formula; space group; case; theory; work function [eV]
cubic Ta3Rh (210); No. 223; -; PBEsol; 4.32
orthorhombic Hf2ZrN (100); No. 65; -; r2SCAN; 4.09
cubic Y3InN (210); No. 221; -; r2SCAN+rVV10; 3.32
orthorhombic TbNi4Si (221); No. 65; treated as non-magnetic; r2SCAN; 3.91